Bi4SOSe2Cl4 (Cm); optB88-vdW (remark: doubtful: it includes the strain energy of another functional's geometry); mixing energy relative to Bi2SSeCl2 and Bi2OSeCl2 in the P3m1 structure 14.26 meV/atom